Calculated properties

Task: estimate the HSE06 result for substitutional Rh on the Cd site (RhCd) in cadmium(II) telluride.
Answer: r_min(Rh–Te), charge state q = +1 2.60 Å, Rh displacement from the ideal lattice site, charge state +1 0.03 Å, r_min(Rh–Te), charge state q = -1 2.66 Å and Rh displacement from the ideal lattice site, charge state -1 0.20 Å

Q: What does HSE06 give for substitutional Rh on the Mg site (RhMg) in ordered Mg0.75Cd0.25Te (P-43m, cubic) (alloy with an ordered atomic arrangement)?
A: The r_min(Rh–Te), charge state q = +1 is 2.60 Å, the Rh displacement from the ideal lattice site, charge state +1 is 0.01 Å, the r_min(Rh–Te), charge state q = -1 is 2.68 Å and the Rh displacement from the ideal lattice site, charge state -1 is 0.28 Å.